At the rev-vdW-DF2//r2SCAN+rVV10 level, SiF2 adsorbed on Si(100)-(2×1), with one OH and one H on each dimer, and every OH on the same side of the row (coverage 0.85 per nm², reacted: SiOHF2 (with OH from the surface, on Si)) (remark: not checked against measurements; other products may be lower) shows a reactive chemisorption energy, gas-phase reference (negative = exothermic) of -2.25 eV.